We ran transition-state theory on optB88-vdW//r2SCAN+rVV10 on dichlorobis(cyclopentadienyl)hafnium adsorbed on a full inhibitor layer of (dimethylamino)trimethylsilane (bound by SiMe3(NMe2) → SiC5H14N* + ½ H2; 1.9 per nm²) on clean Ru(0001) (1.57 nm² cell) (remark: not checked against measurements; with estimated vibrations) and found that its log10 of the molecular desorption rate constant in s⁻¹ at 150 °C is 10.6, its log10 of the molecular desorption rate constant in s⁻¹ at 250 °C is 11.9 and its log10 of the molecular desorption rate constant in s⁻¹ at 350 °C is 12.8.
We ran transition-state theory on HSE06-D3(BJ)//r2SCAN+rVV10 on tetrakis(dimethylamido)hafnium adsorbed on a full inhibitor layer of butanethiol (bound by BuSH + OH* → C4H9S* + H2O; 3.3 per nm²), less one molecule per cell, on amorphous HfO2 with 6.7 OH/nm² (1.19 nm² cell) (remark: not checked against measurements; one patch of a glass that a learned potential made; with estimated vibrations) and found that its log10 of the molecular desorption rate constant in s⁻¹ at 150 °C is 12.3.
When Mo(CO)6 adsorbed on Si(100)-(2×1), with one H on each dimer atom (1.18 nm² cell) is calculated with transition-state theory on optB88-vdW//r2SCAN+rVV10 (remark: not checked against measurements), the log10 of the molecular desorption rate constant in s⁻¹ at 150 °C is 11.6 and the log10 of the molecular desorption rate constant in s⁻¹ at 250 °C is 12.5.
We ran transition-state theory on HSE06-D3(BJ)//r2SCAN+rVV10 on H2 adsorbed on β-Si3N4(0001) with 6.0 OH and 6.0 NH per nm², carrying the product of O-H* + MoO2Br2 → O-MoO2Br* + HBr (1.50 nm² cell) (remark: not checked against measurements; the reference surface relaxed to a lower form; the slab has a lower form) and found that its log10 of the molecular desorption rate constant in s⁻¹ at 350 °C is 13.1 and its log10 of the molecular desorption rate constant in s⁻¹ at 450 °C is 13.0.
We ran transition-state theory on rev-vdW-DF2//r2SCAN+rVV10 on (ethylcyclopentadienyl)(pyrrolyl)ruthenium adsorbed on a full inhibitor layer of acetic acid (bound by AcOH + OH* → C2H3O2* + H2O; 0.7 per nm²) on methylated amorphous SiO2 (a model of SiOCH), with 2.8 Si-CH3 and 1.4 OH per nm² (1.45 nm² cell) (remark: not checked against measurements; one patch of a glass that a learned potential made; the slab may have a lower form; with estimated vibrations) and found that its log10 of the molecular desorption rate constant in s⁻¹ at 150 °C is 12.2.
We ran transition-state theory on optB88-vdW//r2SCAN+rVV10 on tetrakis(dimethylamido)molybdenum adsorbed on a full inhibitor layer of (dimethylamino)trimethylsilane (bound by SiMe3(NMe2) → SiC5H14N* + ½ H2; 2.0 per nm²) on clean Mo(110) (1.54 nm² cell) (remark: not checked against measurements; with estimated vibrations) and found that its log10 of the molecular desorption rate constant in s⁻¹ at 150 °C is 10.3, its log10 of the molecular desorption rate constant in s⁻¹ at 250 °C is 11.9 and its log10 of the molecular desorption rate constant in s⁻¹ at 350 °C is 13.0.
We ran transition-state theory on r2SCAN+rVV10 on tricarbonyl(cycloheptatriene)molybdenum adsorbed on a full inhibitor layer of butanethiol (bound by BuSH → C4H9S* + ½ H2; 5.6 per nm²), less one molecule per cell, on pristine TiN(100) (1.78 nm² cell) (remark: not checked against measurements; the reference layer relaxed to a lower form; with estimated vibrations) and found that its log10 of the molecular desorption rate constant in s⁻¹ at 150 °C is 12.4.
When CF3COOH adsorbed on clean Cu(111) (0.88 nm² cell) is calculated with transition-state theory on optB88-vdW//r2SCAN+rVV10 (remark: not checked against measurements), the log10 of the molecular desorption rate constant in s⁻¹ at 150 °C is 12.2.